{"formula": "a-Si3N4 slab terminated by NH2 (4.3 nm⁻²) and NH (4.3 nm⁻²)", "case": "tetrakis(dimethylamido)hafnium adsorbed on a full inhibitor layer of trichloro(propyl)silane (bound by Si(nPr)Cl3 + H* → SiC3H7Cl2* + HCl; 2.6 per nm²), less one molecule per cell,, 1.16 nm² cell", "xc": "transition-state theory on HSE06-D3(BJ)//r2SCAN+rVV10", "remark": "not checked against measurements; a better pose may have been missed; one patch of a glass that a learned potential made; the slab has a lower form; with estimated vibrations", "log10 of the rate constant of molecular desorption in s⁻¹ (150 °C)": 12.2}
{"formula": "bare Ru(0001) slab", "case": "tetrakis(dimethylamido)hafnium adsorbed on a full inhibitor layer of methanethiol (bound by MeSH → CH3S* + ½ H2; 6.3 per nm²), 1.57 nm² cell", "xc": "transition-state theory on optB88-vdW//r2SCAN+rVV10", "remark": "not checked against measurements; with estimated vibrations", "log10 of the rate constant of molecular desorption in s⁻¹ (150 °C)": 10.2, "log10 of the rate constant of molecular desorption in s⁻¹ (250 °C)": 11.9, "log10 of the rate constant of molecular desorption in s⁻¹ (350 °C)": 13.1}
{"formula": "methylated amorphous SiO2 (a model of SiOCH), with 2.8 Si-CH3 and 1.4 OH per nm², carrying the product of O-H* + MoO2Br2 → O-MoO2Br* + HBr", "case": "H2 adsorbed, 1.45 nm² cell", "xc": "transition-state theory on ωB97M-V//r2SCAN+rVV10", "remark": "not checked against measurements; one patch of a glass that a learned potential made; the slab may have a lower form", "log10 of the rate constant of molecular desorption in s⁻¹ (150 °C)": 12.5, "log10 of the rate constant of molecular desorption in s⁻¹ (250 °C)": 12.5, "log10 of the rate constant of molecular desorption in s⁻¹ (350 °C)": 12.4, "log10 of the rate constant of molecular desorption in s⁻¹ (450 °C)": 12.4}
{"formula": "bare Cu(111) slab", "case": "bis(ethylcyclopentadienyl)ruthenium adsorbed on a full inhibitor layer of pivalic acid (bound by tBuCOOH → C5H9O2* + ½ H2; 3.4 per nm²), 1.48 nm² cell", "xc": "transition-state theory on optB88-vdW//r2SCAN+rVV10", "remark": "not checked against measurements; with estimated vibrations", "log10 of the rate constant of molecular desorption in s⁻¹ (150 °C)": 10.9, "log10 of the rate constant of molecular desorption in s⁻¹ (250 °C)": 12.4}
{"formula": "a-Al2O3 (7.2 OH/nm²)", "case": "H2 adsorbed on a full inhibitor layer of butylphosphonic acid (bound by BuPO3H2 + OH* → PC4H10O3* + H2O; 5.4 per nm²), 1.11 nm² cell", "xc": "transition-state theory on optB88-vdW//r2SCAN+rVV10", "remark": "r2SCAN+rVV10 missed its lab check on layers' densities and losses; one patch of a glass that a learned potential made; the reference surface relaxed to a lower form; the slab has a lower form", "log10 of the rate constant of molecular desorption in s⁻¹ (150 °C)": 12.5, "log10 of the rate constant of molecular desorption in s⁻¹ (250 °C)": 12.6, "log10 of the rate constant of molecular desorption in s⁻¹ (350 °C)": 12.6, "log10 of the rate constant of molecular desorption in s⁻¹ (450 °C)": 12.6}
{"formula": "bare W(110) slab", "case": "dichlorobis(cyclopentadienyl)hafnium adsorbed on a full inhibitor layer of acetic acid (bound by AcOH → C2H3O2* + ½ H2; 7.4 per nm²), less one molecule per cell,, 1.48 nm² cell", "xc": "transition-state theory on optB88-vdW//r2SCAN+rVV10", "remark": "not checked against measurements; with estimated vibrations", "log10 of the rate constant of molecular desorption in s⁻¹ (150 °C)": 12.3}
{"formula": "TiN (100), bare", "case": "MoO2Cl2 adsorbed on a full inhibitor layer of butanal (bound by butanal → C4H7O* + ½ H2; 5.6 per nm²), 1.78 nm² cell", "xc": "transition-state theory on rev-vdW-DF2//r2SCAN+rVV10", "remark": "not checked against measurements; it binds more strongly between the inhibitors; its electronic state is in doubt; rates may be too high at low temperature; with estimated vibrations", "log10 of the rate constant of molecular desorption in s⁻¹ (250 °C)": 12.8}
{"formula": "a-HfO2 (6.7 OH/nm²)", "case": "tricarbonyl(trimethylenemethane)ruthenium adsorbed on a full inhibitor layer of aniline (bound by aniline + OH* → C6H6N* + H2O; 4.2 per nm²), 1.19 nm² cell", "xc": "transition-state theory on HSE06-D3(BJ)//r2SCAN+rVV10", "remark": "not checked against measurements; one patch of a glass that a learned potential made; with estimated vibrations", "log10 of the rate constant of molecular desorption in s⁻¹ (150 °C)": 12.5}
{"formula": "Si(100)-(2×1), with one Cl on each dimer atom", "case": "GeH4 adsorbed, 1.18 nm² cell", "xc": "transition-state theory on rev-vdW-DF2//r2SCAN+rVV10", "remark": "not checked against measurements", "log10 of the rate constant of molecular desorption in s⁻¹ (350 °C)": 13.1, "log10 of the rate constant of molecular desorption in s⁻¹ (450 °C)": 13.1}